First-principles data

According to DFT-r2SCAN, a (1 0 0) slab of L10 NiCu (terminated by Ni over Cu) has a WF of 4.11 eV.
According to DFT-r2SCAN, MnFe2AuN(101) surface in P4/mmm (MnFe termination above FeAuN) has a WF of 3.83 eV.
At the DFT-r2SCAN level, a (0 1 0) slab of orthorhombic YFeNi$_4$ in Cmmm (terminated by YFe over Ni) shows a WF of 3.50 eV.
According to DFT-r2SCAN, a (10$\bar{1}$1) slab of hexagonal SrPdAu$_4$ in P$\bar{6}$m2 (terminated by Au over Au and SrAu$_2$) has a WF of 4.49 eV.